r²SCAN + T-matrix and Boltzmann transport run on Ga1 In1 O4 Zn1 [R3m, No. 160], Ge incorporated on the Ga sublattice, ordered model, charge +1, no free-carrier scattering, 1e20 defects/cm³, 300 K, relaxation-time approximation (remark: this method missed its lab check on dopants that give free carriers; the defect's scattering is probably a little low; the real, disordered material conducts heat much less well) finished: phonon MFP at 50% thermal conductivity accumulation = 150 nm